Q: What does HSE06+D3(BJ) give for Hg3InGa2Te3I3 (space group P31m)?
A: The incompressibility is 26 GPa.

Task: estimate the r2SCAN meta-GGA result for a neutral Ru vacancy (V_Ru) in FeO6RuSr2 (space group C2/m, No. 12) (supercell of 40 atoms).
Answer: net spin magnetisation per cell 23.96 μ_B and maximum spin magnetic moment on a single atom 3.062 μ_B

Q: What does r2SCAN meta-GGA give for As substituting for O (site 3 of 5) in K2MgH4Cr2O10 (space group P-1) (1 in 20)?
A: The net spin magnetisation per cell is 1.001 μ_B and the maximum spin magnetic moment on a single atom is 0.332 μ_B.

Task: estimate the r2SCAN meta-GGA result for Zr substituting for Ta in HfTa2Nb3N6 (space group P-6m2) (1 in 8).
Answer: density of states within about 0.4 eV of the Fermi energy 0.223 states/eV per atom

Task: estimate the DFT (PBEsol) result for Co substituting for Ru (site 2 of 2) in Ru2Si (space group Pnma) (1 in 16).
Answer: lattice parameter a 5.250 Å, unit-cell edge length b 3.961 Å, cell length c 7.346 Å, average bond length at the dopant site (13 nearest neighbors) 2.639 Å and per-atom volume change ΔV/V0 -0.977 %

Task: estimate the DFT (PBEsol) result for a slab model of the (100) surface of CoGeSm (around 11 angstroms thick, outermost germanium swapped out for tin) (remark: doubtful).
Answer: mean nearest-neighbor separation 2.496 Å, thickness between the outermost atoms 10.67 Å and substituent–host nearest-neighbor distance in the film 2.541 Å

Q: What does PET-OMat-S+D3(BJ) (machine-learned potential) give for Bi3S2Sb3Se4Te3 (space group P1, No. 1)?
A: The ΔEf is -0.3 eV/atom.

Task: estimate the HSE06 hybrid DFT result for a neutral Ag vacancy in Ti2AgAl3 (space group R-3m) (24-atom cell, from the pure elements) (remark: doubtful: it includes the strain energy of another functional's geometry).
Answer: formation enthalpy 0.6 eV